Calculations on Eu$_{2}$Zn$_{4}$SiGe$_{3}$ (Amm2) with PBEsol+D3(BJ)+U yield a net magnetic moment of 1.4 μB per atom.